Simulation summary

crystal & space group & functional & remark & energy of mixing from CdTe and HgTe in the F-43m structure [meV/atom] \\
\hline
ordered Cd$_{0.75}$Hg$_{0.25}$Te & #215 & r2SCANh & doubtful: it includes the strain energy of another functional's geometry & 4.000 \\